First-principles data

| formula | case | method | remark | result |
|---|---|---|---|---|
| hydroxylated α-Al2O3(0001) with surface densities of 5.1 nm⁻² terminal OH and 5.1 nm⁻² bridging OH | etch step *Al + *OH + HI(g) → *Al-I + H2O(g) (HI turning OH into H2O), simulation box with 1.37 nm² in-plane area | r2SCAN+rVV10 | the saddle covers only a later part of the step; the saddle may be that of another motion | zero-point correction to the activation barrier (from the start of the path) 0.01 eV; zero-point vibrational energy (ZPVE) contribution to the transition state energy relative to isolated reactants 0.16 eV |
| SiO2 on Si(001) | O atom (bonded to 2 Si at 1.60 to 1.66 Å with an angle of 136°; 3.3 Å from the defect's centre; 0.6 Å into the Si from the interface) at a Si dangling bond (backed by three Si, a model of the Pb1 centre) with P in place of the Si (charge 0; 0.6 Å into the Si from the interface) in a stack | PBEsol ΔSCF on HSE06 geometries | atoms' shifts narrowly missed their lab check; one small model of the interface | O 1s binding energy shift with respect to the same atom without the defect 0.06 eV; O 1s core-level shift in the initial-state approximation, with respect to the same atom in the absence of the defect 0.04 eV; contribution of final-state screening to the oxygen 1s XPS shift compared with the same atom without the defect 0.02 eV |